DFT results

OH-terminated α-cristobalite SiO2(101) with 4.9 single Si-OH groups per nm², band of the Si-O stretch of OH bonded to Si (mixed with the bend of OH bonded to Si; motion of the slab's own bonds; 2 modes per cell) at the reacting site before the step Mo(CO)6 → Mo(CO)5* + CO, in-plane cell area of 1.6 nm² by r2SCAN+rVV10 -> average bond length for the stretching mode 1.630 Å, longitudinal interatomic force constant (Cartesian IFC) of the bond 26.2 eV/Å², contribution of the assigned motion to the band 57 %
Cl/Ge(111) at 1 ML coverage (one Cl atop each surface Ge), band of the Ge-Cl stretch of Cl bonded to Ge (mixed with the motion of the slab's own bonds; 9 modes per cell), in-plane cell area of 1.2 nm² by rev-vdW-DF2 -> average bond length for the stretching mode 2.174 Å
pristine Ru(0001), band of the C-N stretch of NH bonded to C and Ru (mixed with the bend of CH bonded to two C and Ru; one mode per cell) at the reacting site after the step aniline → NHPh* + H* (aniline dissociates at a bond to H), in-plane cell area of 1.0 nm² by r2SCAN+rVV10 (remark: the product may have lower forms) -> average bond length for the stretching mode 1.360 Å, longitudinal interatomic force constant (Cartesian IFC) of the bond 29.4 eV/Å², contribution of the assigned motion to the band 46 %
H/Si(111) at 1 ML coverage (one H atop each surface Si), band of the symmetric C-H stretch of CH3 bonded to N (3 modes per cell) at the reacting site after the step Si-H* + Hf(NEtMe)4 → Si-Hf(NEtMe)3* + HNEtMe, in-plane cell area of 1.2 nm² by rev-vdW-DF2 (remark: the product may have lower forms) -> average bond length for the stretching mode 1.109 Å
hydroxylated monoclinic HfO2(-111) with terminal and bridging OH densities of 2.3 and 2.3 nm⁻² respectively, band of the antisymmetric Hf-O stretch of O bonded to three Hf (mixed with the skeletal bend at Hf bonded to Cl and six O; one mode per cell) at the reacting site before the step O-HfCl3* + H2O → O-HfCl2(OH)* + HCl (earlier: HfCl4 binds at O-H and loses Cl as HCl), in-plane cell area of 1.3 nm² by r2SCAN+rVV10 -> average bond length for the stretching mode 2.020 Å, longitudinal interatomic force constant (Cartesian IFC) of the bond 9.9 eV/Å², contribution of the assigned motion to the band 40 %
hydroxylated α-Al2O3(0001) (15.3 bridging OH/nm²), band of the O-H stretch of OH bonded to two Al (one mode per cell) at the reacting site before the step O-H* + O-MoF5* → (O)2MoF4* + HF (earlier: MoF6 binds at O-H and loses F as HF), in-plane cell area of 1.4 nm² by r2SCAN+rVV10 -> average bond length for the stretching mode 0.958 Å, longitudinal interatomic force constant (Cartesian IFC) of the bond 50.9 eV/Å²
β-Si3N4(0001) with 6.0 NH2 and 6.0 NH per nm², band of the Si-N stretch of NH2 bonded to Si (mixed with the motion of the slab's own bonds; one mode per cell) at the reacting site after the step N-H* + SiMe2(NMe2)2 → N-SiMe(NMe2)2* + CH4, 1.5 nm² cell by r2SCAN+rVV10 (remark: the product may have lower forms) -> average bond length for the stretching mode 1.723 Å, longitudinal interatomic force constant (Cartesian IFC) of the bond 20.4 eV/Å², contribution of the assigned motion to the band 67 %
OH-terminated wurtzite ZnO(0001) (5.6 bridging OH nm⁻²), band of the antisymmetric C-H stretch of CH3 bonded to Si (6 modes per cell) at the reacting site after the step O-H* + SiMe3(NMe2) → O-SiMe3* + HNMe2, in-plane cell area of 1.1 nm² by r2SCAN+rVV10 (remark: the slab has an unscreened polarization field; the product may have lower forms) -> average bond length for the stretching mode 1.096 Å, longitudinal interatomic force constant (Cartesian IFC) of the bond 29.6 eV/Å²
(10-10) surface of AlN with one NH2 group bonded to each outermost aluminum and one hydrogen atom to each outermost nitrogen, band of the antisymmetric Hf-N stretch of N bonded to two C and Hf (mixed with the rock of CH3 bonded to N; one mode per cell) at the reacting site after the step N-H* + Hf(NMe2)4 → N-Hf(NMe2)3* + HNMe2, in-plane cell area of 0.9 nm² by r2SCAN+rVV10 (remark: the product may have lower forms) -> average bond length for the stretching mode 2.083 Å
hydroxylated MgO(111), with 13.1 bridging OH per nm², band of the antisymmetric C-H stretch of CH3 bonded to Si (6 modes per cell) at the reacting site after the step O-H* + SiMe3(NMe2) → O-SiMe3* + HNMe2, in-plane cell area of 0.9 nm² by rev-vdW-DF2 (remark: the product may have lower forms) -> average bond length for the stretching mode 1.104 Å
GaN(0001) with OH and H2O coadsorbed in a 3:1 ratio and occupying all top-layer Ga sites, band of the O-H stretch of hydrogen-bonded OH2 bonded to Ga (the 3rd highest in wavenumber of 5 such; one mode per cell), in-plane cell area of 1.0 nm² by r2SCAN+rVV10 (remark: the slab has an unscreened polarization field) -> average bond length for the stretching mode 1.010 Å, longitudinal interatomic force constant (Cartesian IFC) of the bond 30.5 eV/Å², d(H···O) 1.68 Å